Compound, Case, Functional, Remark, IR intensity per cell with the field normal to the surface [km/mol]
amorphous SiO2 with 4.1 OH per nm², "band of the O-H stretch of OH bonded to Si (2 modes per cell) at the reacting site before the step O-H* + SiMe2(NMe2)2 → O-SiMe(NMe2)2* + CH4, 1.5 nm² cell", PBEsol, "not checked against measurements; one small patch, and a learned potential made the glass", 67
otherwise H-covered Si(001)-2×1, "band of the bend of SiH bonded to Cl and two Si (mixed with the wag of SiH2 bonded to two Si; the lower in wavenumber of 2 such; one mode per cell) at the reacting site before the step Cl* + H* → HCl(g) (with one atom from each of two neighbouring top atoms that aren't dimerised (SiH-Cl and SiH-H); each site atom also has an outer H), 2.4 nm² cell", rev-vdW-DF2, not checked against measurements, 0.0